First-principles data

crystal	symmetry	case	functional	remark	result
AlAsSiS	P3m1	-	PBEsol+D3(BJ)	without LO-TO splitting	top zone-centre optical mode 510 cm⁻¹
Ga2AlN2P	P3m1	at p = 10 GPa	r2SCAN meta-GGA	-	lattice constant a 3.285 Å; c-axis length 8.316 Å; volumetric mass density 4.815 g/cm^3; average nearest-neighbor distance ⟨dNN⟩ 1.983 Å; shortest Ga–neighbor distance in the first coordination shell 1.925 Å; distance from Ga to its farthest first-shell neighbor 1.978 Å
Li2MnCl4	I-42m	under biaxial strain of +0.8% in the (001) plane	DFT-LDA	-	volume per atom 21.4 Å³/atom
BaLaNiSbO6	Cm	-	SOGGA11	doubtful	directional harmonic mean hole mass ⟨1/mh*⟩⁻¹ 4.014 m₀
CsFeF6	R-3m	-	HSE06 hybrid DFT	-	computed bandgap 3.59 eV
Pb2Sn6Se7S	Cm	-2% biaxial strain in the (010) plane	DFT-LDA	-	computed smallest valence-to-conduction band gap at the same k-point 0.577 eV
K2CeAg2S4	C2/m	-3% uniaxial strain along [001]	DFT (PBEsol)	doubtful	directional harmonic mean hole mass ⟨1/mh*⟩⁻¹ 1.025 m₀
YbNi2Ge2	I4/mmm	uniaxial strain ε = +3% along [001]	DFT (PBEsol)	-	volume per atom 15.7 Å³/atom
Mg2AgAu3Hg10	Cm	-	r2SCAN+SOC	doubtful: it includes the strain energy of another functional's geometry	heat of formation -0.08 eV atom⁻¹
CaCo2Ge2	I4/mmm	using the GdCo2Ge2 cell parameters	PBEsol+U+SOC	-	mean density of states in a window of roughly ±0.4 eV centred on EF 0.555 states/eV per atom
BaAl2PbO6	R-3	-	SevenNet-0 (machine-learned potential)	-	heat of formation -2.31 eV atom⁻¹
In2Ga3As2Sb3	R3m	-	r2SCAN meta-GGA	-	volume per atom 28.8 Å³/atom
Fe4Co3Pt	I4/mmm	-	DFT (PBEsol)	-	volume per atom 11.6 Å³/atom
La3CuSnSe7	P63	-	r2SCAN meta-GGA	-	heat of formation -1.65 eV atom⁻¹
Ag2ZnSnOTe3	Cm	-	MACE-MPA-0 (machine-learned potential)	-	lowest ω_opt(Γ) (< 0 if imaginary) 43.42 cm⁻¹
Zr3PdNiCuAl3	P-6	-	MACE-MPA-0 (machine-learned potential)	without LO-TO splitting	top zone-centre optical mode 304 cm⁻¹
Ag2Bi2ZrO4Se2	I4/mmm	-	DFT (PBEsol)	-	directional harmonic mean hole mass ⟨1/mh*⟩⁻¹ 0.535 m₀; median optical transition energy E_med 3.907 eV
Sn3C6Si5	R3m	-	r2SCAN meta-GGA	-	heat of formation 0.77 eV atom⁻¹
Cr5Te6Se2	C2/m	-	MACE-MPA-0 (machine-learned potential)	-	lowest ω_opt(Γ) (< 0 if imaginary) 61.57 cm⁻¹
NaCuZrS3	Cmcm	-	SevenNet-0 (machine-learned potential)	-	heat of formation -1.19 eV atom⁻¹
In7GaSe4S4	P3m1	-1.5% uniaxial strain along [0001]	BEEF-vdW	-	computed bandgap 0.69 eV
CdPtSn	F-43m	-	MACE-MPA-0 (machine-learned potential)	-	Hill-averaged shear modulus GH 19.32 GPa; E_VRH 53.47 GPa; elastic stiffness constant C11 99.73 GPa; elastic stiffness constant C12 65.31 GPa; elastic stiffness constant C44 20.87 GPa; νH 0.384
MgNi5	Cmmm	-	r2SCAN meta-GGA	-	mean density of states in a window of roughly ±0.2 eV centred on EF 0.912 states/eV per atom; spin polarisation near the Fermi level -63.00 %; maximum site-projected spin moment 0.655 μ_B
W2AlInS8	C2/m	C2/m configuration, 100% heteroatomic pairs	SevenNet-0 (machine-learned potential)	-	heat of formation -0.56 eV atom⁻¹
AgCu2AsSe4	P-42m	-	MS-B86bl	doubtful: it relaxed to a cell whose proportions differ from the given one's by over 8%	heat of formation 0.07 eV atom⁻¹
Tl2CdPbS4	I-42m	-	HSE06 hybrid DFT	-	average electron effective mass 0.47 m₀
LaAu2CdGa2	P-3m1	-	PET-OMat-S (machine-learned potential)	without LO-TO splitting	top zone-centre optical mode 171 cm⁻¹
NaCdI3	R-3	under biaxial strain of +2% in the (0001) plane, other dimensions fixed	RS-DDH	-	computed bandgap 3.71 eV
YIn3AlN5	Imm2	-	DFT-LDA	-	directional harmonic mean hole mass ⟨1/mh*⟩⁻¹ 0.617 m₀
Sc2Pd3ZnSi4	P-4m2	using the Y2Pd3ZnSi4 cell parameters	MACE-MPA-0 (machine-learned potential)	-	compression modulus 94 GPa
AgCdSbS4	I-4	using the AgCdPS4 cell parameters	DFT-LDA	-	directional harmonic mean hole mass ⟨1/mh*⟩⁻¹ 0.299 m₀
Ba6Zn2AgIn3	Immm	-	PET-OMat-S (machine-learned potential)	without LO-TO splitting	top zone-centre optical mode 88 cm⁻¹